First-principles data

Al3N2As (Cm) by PBEsol -> lowest optical phonon at the zone centre (negative if imaginary) 78.77 cm⁻¹
ordered InP₀.₇₅As₀.₂₅ (P3m1), +0.8% uniaxial strain along [0001] by HSE06 -> lowest optical phonon at the zone centre (negative if imaginary) 42.17 cm⁻¹
Sn1 Te5 Zn4 (R3̄m) by PBEsol -> lowest optical phonon at the zone centre (negative if imaginary) 26.20 cm⁻¹
Ni2Al (Cmc21), at 5 GPa by PBEsol -> lowest optical phonon at the zone centre (negative if imaginary) 84.26 cm⁻¹
Hf1 Li2 Se5 Sr2 (C2/m) by PBEsol -> lowest optical phonon at the zone centre (negative if imaginary) 33.29 cm⁻¹
Cs1 In1 O8 W2 (P3̄m1) by r2SCAN -> lowest optical phonon at the zone centre (negative if imaginary) -36.15 cm⁻¹, mean electronic relative permittivity 2.695, long-wavelength refractive index (mean over directions) 1.642, birefringence (extraordinary less ordinary index) -0.035
Ag1 Ba1 Bi1 Sr1 (F4̄3m) by PBEsol -> lowest optical phonon at the zone centre (negative if imaginary) 52.20 cm⁻¹
In4P3Sb (R3m) by PBEsol -> lowest optical phonon at the zone centre (negative if imaginary) 30.64 cm⁻¹
Ba1 In2 (Imma), +1.5% biaxial strain in the (001) plane, other dimensions held by HSE06 -> lowest optical phonon at the zone centre (negative if imaginary) 59.78 cm⁻¹
As2 Ge2 Nb1 Zr1 (P4mm) by optB88-vdW -> lowest optical phonon at the zone centre (negative if imaginary) 96.27 cm⁻¹
Cs3 S2 Se2 Ta1 (Fmm2), +2% biaxial strain in the (001) plane by MACE-MPA-0 (machine-learned potential) -> lowest optical phonon at the zone centre (negative if imaginary) 27.99 cm⁻¹
Au1 Cl1 Rb2 (Cmcm), +2.4% uniaxial strain along [010] by PBEsol -> lowest optical phonon at the zone centre (negative if imaginary) 23.65 cm⁻¹